Calculated properties

free-standing (010) slab of polar orthorhombic (Pca21) Hf₀.₅Zr₀.₅O₂ with 6 cation layers, polar axis c, Hf and Zr in alternate planes, with 3 H2O taken up on each face per 27 Å² cell | r2SCAN+rVV10 (remark: not checked against measurements; some molecules are loosely bound and turn easily; sensitive to the arrangement of H; the k-mesh can miss a band edge) | ionisation energy (face with the higher vacuum level): 6.47 eV | ionisation energy (face with the lower vacuum level): 6.41 eV | electron affinity (face with the higher vacuum level): 1.85 eV | electron affinity (face with the lower vacuum level): 1.79 eV
interstitial H near the interface of amorphous Al2O3 on SnO(001), 0.2 Å into the SnO from interface 1, bonded to 1 O at charge +1, bonded to 1 Sn at charge -1 | HSE06+D3(BJ) (remark: one site in one model; one charge is only metastable; this method missed its lab check; includes rebonding) | mass-weighted displacement ΔQ between the charge states (+1/-1): 13.4 amu^½ Å
α-cristobalite SiO₂(101) slab bearing 4.9 single silanols (≡Si-OH) per square nanometer of surface, band of the Si-O stretch of O bonded to Si and Ta (mixed with the Ta-O stretch of O bonded to Si and Ta; one mode per cell) at the reacting site after the step Ta-O-H* + HfCl4 → Ta-O-HfCl3* + HCl (earlier: TaCl5 binds at O-H and loses Cl as HCl, then H2O replaces the grafted group's Cl with OH, releasing HCl (four times)), 1.6 nm² cell | PBEsol (remark: such values missed their lab check in r2SCAN+rVV10; the product may have lower forms) | harmonic wavenumber: 1015 cm-1
defect complex V_O + 2 H near the heterointerface of a monoclinic HfO₂(001) film on amorphous SiO₂, 0.2 Å into the monoclinic HfO2 from interface 1 | r²SCAN (remark: one site in one model; the passivant doesn't stay bonded at the defect; the defect moves or rebonds away from this site; this method missed its lab check) | O-H bond length (charge state +4): 0.969 Å | harmonic O-H stretch wavenumber (charge state +4): 3716 cm-1 | anharmonic O-H stretch wavenumber (charge state +4): 3545 cm-1 | harmonic O-D stretch wavenumber (charge state +4): 2705 cm-1 | anharmonic O-D stretch wavenumber (charge state +4): 2614 cm-1